Simulation summary

a C dangling bond (backed by three C, a C on a Si site of the top layer) near the interface of SiO2 on the polar faces of 4H-SiC (model 4), 0.9 Å into the 4H-SiC from interface 1, the Si face, (0001), of 4H-SiC against SiO2, total charge 0, reaction: C-H → bare C + H on a nearby anion / r2SCAN (remark: one path at one site in one model; the products have a lower arrangement; the same calculation in HSE06 missed its lab check) / reverse barrier: 0.13 eV / reaction energy (final less initial state): 3.91 eV
otherwise H-covered Si(001)-2×1, band of the antisymmetric B-H stretch of BH2 bonded to Ge and Si (one mode per cell) at the reacting site after the step B2H6(g) → BH3* + BH3(g) (at the two atoms of one dimer (bare Si and bare Ge)), 2.4 nm² cell / PBEsol (remark: not checked against measurements; the product may have lower forms; rough, from few k-points) / infrared intensity (per cell, summed over both in-plane directions): 31 km/mol
α-gallium mononitride, O-for-N substitution (ON), defect charge of +1 / r2SCAN / displacement of O from the lattice site: 0.00 Å
zinc-blende indium monophosphide [No. 216], As-for-In substitution (AsIn), uncharged / r2SCAN / on-site force constant of As (in any direction): 7.1 eV/Å²
H_i near the Si3N4/Al0.25Ga0.75N interfaces (polar faces of Al0.25Ga0.75N), 3.6 Å into the Al0.25Ga0.75N from interface 1, the metal face, (0001), of Al0.25Ga0.75N against Si3N4, bonded to 1 N at charge +1, bonded to 1 Al + 2 Ga at charge -1 / r2SCAN (remark: one site in one model; its depth differs with its charge; the same calculation in HSE06 missed its lab check) / transition level above valence band of Al0.25Ga0.75N (+1/-1): 2.35 eV
β-Si3N4 [P63/m], Fe on Si's site, charge 0, spin 2, about Cs symmetry, nucleus: Si with 4 N at 1.73 Å, 3.05 Å from the atom with the most spin / HSE06 (remark: the ground state is unsure; the isotropic part lacks core polarization) / isotropic ²⁹Si hyperfine coupling a: -3.51 MHz / axial ²⁹Si hyperfine coupling b (A∥ = a + 2b): -0.59 MHz
InGaZnO4 (amorphous, 6.9 surface OH per nm²), C atom (in C2H5Zn; bonded to 3 H and C) of the adsorbed product of the step O-H* + ZnEt2 → O-ZnEt* + C2H6, surface concentration Γ = 0.86 nm⁻² / r²SCAN ΔSCF on r²SCAN+rVV10 geometries (remark: not checked against measurements; one small patch, and a learned potential made the glass; the surface is metastable, as it has a lower form; the product may have lower forms) / core-level C 1s binding-energy shift (relative to C bonded to 3 H and C in gaseous ZnEt2): -0.97 eV / initial-state part of the C 1s shift (relative to C bonded to 3 H and C in gaseous ZnEt2): -0.07 eV / final-state (screening) part of the C 1s shift (relative to C bonded to 3 H and C in gaseous ZnEt2): -0.90 eV
gas-phase reaction SbCl2(NH2) → SbCl2 + NH2 / PBE0-D3(BJ) (remark: not checked against measurements) / bond dissociation enthalpy at 298 K: 275.3 kJ/mol / reaction entropy at 298 K and 1 bar: 150 J/(mol K)
gas-phase dissociation IrCp(CO)(OH2)⁺ → IrCp(CO) + H2O⁺ / ωB97M-V//ωB97X-D3(BJ) (remark: not checked against measurements; a ground state's spin is unsure) / dissociation energy at 0 K: 7.16 eV
Ru(0001) slab with an ordered (2×2) overlayer of O adatoms in threefold hcp positions (¼ monolayer), surface Ru atom (bonded to O and 9 Ru, and to Ga of the adsorbate; 1.1 Å below the adsorbate-free surface's top heavy atom; one of 3 alike) beside reacted GaMe3 (split into CH3Ga (on Ru) and 2 × CH3 (on Ru)), surface concentration Γ = 0.99 nm⁻² / r²SCAN ΔSCF on r²SCAN+rVV10 geometries (remark: its lab check passed, but had no case like this; other products may be lower) / core-level Ru 3d5/2 binding energy (from the Fermi level, calibrated to one measured line): 279.88 eV / core-level Ru 3d5/2 binding-energy shift (relative to the substrate's own line): -0.11 eV / initial-state part of the Ru 3d5/2 shift (relative to the substrate's own line): -0.06 eV / final-state (screening) part of the Ru 3d5/2 shift (relative to the substrate's own line): -0.05 eV
gold dialuminide (AuAl2) [No. 225], [100](001) slip, interplanar spacing 1.50 Å at the slip plane / PBEsol on r²SCAN geometries (remark: not checked against measurements) / unstable stacking fault energy (relaxed only along the normal): 1356 mJ/m²
the gas-phase dissociative ionization e⁻ + Fe(CO)4(NCMe) → Fe(CO)4 + MeCN⁺ + 2 e⁻, NCMe: acetonitrile / r²SCAN-D4//ωB97X-D3(BJ) (remark: not checked against measurements; the double hybrid and the other functionals disagree; a ground state's spin is unsure) / thermochemical threshold energy at 0 K: 12.83 eV
clean tungsten (110) surface, inhibitor layer of diethyl disulfide (bound by Et2S2 → 2 C2H5S*), 1.48 nm² periodic slab model / RPBE//r²SCAN+rVV10 (remark: r2SCAN+rVV10 missed its lab check on layers' densities and losses) / reaction energy per added molecule (from 0 to 0.7 per nm²): -3.64 eV / reaction energy per added molecule (from 0.7 to 1.3 per nm²): -3.36 eV / reaction energy per added molecule (from 1.3 to 2 per nm²): -2.88 eV / reaction energy per added molecule (from 2 to 2.7 per nm²): -1.37 eV / reaction energy per added molecule (from 2.7 to 3.4 per nm²): 0.34 eV
zinc-blende indium monoarsenide [No. 216], P-for-As substitution (PAs), uncharged / r2SCAN / displacement of P from the lattice site: 0.00 Å
gaseous (CH3)3CC(OH)CHCO / ωB97M-V//ωB97X-D3(BJ) (remark: not checked against measurements) / adiabatic electron affinity (the anion is rearranged): 2.82 eV
dissociation of adsorbed Mo(NH)I2 into adsorbed MoNI2 and H on Mo/N-terminated β-Mo2N(001) / RPBE//rev-vdW-DF2 (remark: the program warned about an electronic state) / activation barrier from the adsorbed reactant: 1.53 eV